Crystal, Symmetry, Case, Theory, Remark, Result
WTeS, C2/m, "In substituting for W (site 2 of 2), 12.5% In", PBE+D3(BJ), -, calculated occupied-unoccupied gap 0.000 eV
SnPb2Se2Te, C2/m, "Al substituting for Sn, 1 in 5", LAK, -, calculated occupied-unoccupied gap 0.000 eV
Si7P, R-3m, far pair, GFN1-xTB (tight binding), -, calculated occupied-unoccupied gap 0.000 eV
Na3OCl, Pm-3m, "neutral O interstitial, 40-atom cell", PBE, -, calculated occupied-unoccupied gap 0.000 eV
beta-Ge3N4, -, "C_N center (site 1 of 2), 1 in 16", rev-vdW-DF2, -, calculated occupied-unoccupied gap 0.372 eV
ordered In0.5Ga0.5P0.5Sb0.5, Pm, "Pb_In center (site 1 of 2), 1 in 8", PBEsol, -, calculated occupied-unoccupied gap 0.000 eV
ordered Cd0.5Hg0.5Se, P3m1, "Zn_Cd center (site 2 of 2), 1 in 8", RPBE, -, calculated occupied-unoccupied gap 0.000 eV
MnPS3, C2/m, "Ti_Mn center, 1 in 6", rev-vdW-DF2, -, calculated occupied-unoccupied gap 0.198 eV
YIn2AlO6, R3, "Ce_Y center, 14.3% Ce", HSEsol, "doubtful: the step to a band edge, which was taken from another method's bands, may not hold here", calculated occupied-unoccupied gap 0.149 eV
SrSi2, P4132, "As substituting for Si, 1 in 16", PBE, -, calculated occupied-unoccupied gap 0.000 eV
CaMg7Si4, P-43m, "Al_Mg center (site 1 of 3), 1 in 14", PBE, -, calculated occupied-unoccupied gap 0.000 eV
Ge7Si3, R3m, "neutral Si-on-Ge antisite (site 5 of 7), 30-atom cell", GFN1-xTB (tight binding), -, calculated occupied-unoccupied gap 0.110 eV
In3Ga2N5, Cm, -, AM05, -, calculated occupied-unoccupied gap 0.260 eV
ordered CoSi0.25Ge0.75, R3, under -1% of biaxial strain in the (0001) plane ({111} on the underlying cubic axes), vdW-DF-C09, -, calculated occupied-unoccupied gap 0.000 eV
Cs2S3, Cmc21, "As_S center (7-fold site), 5.56% As", PBEsol0, -, calculated occupied-unoccupied gap 2.278 eV; M_tot per cell 1 Bohr magnetons; largest on-site spin moment 0.302 Bohr magnetons
ordered Ge0.1Si0.9, I-4, "V_Ge× center, 40-atom cell", LDA, -, calculated occupied-unoccupied gap 0.000 eV